First-principles data

an optimally tuned hybrid (PBE-based) gives Ag2GeHgSe3Te in P1 an optimally tuned αSR of 28.2 % and a spatial spread of the Wannier orbital on which the hybrid functional is tuned of 2.88 Å². HSE06 with spin-orbit coupling where it matters, at 300 K predicts that AgCuGaInTe4 in I-4 has a HSE06 density-of-states hole mass mdh of 0.43 m_e.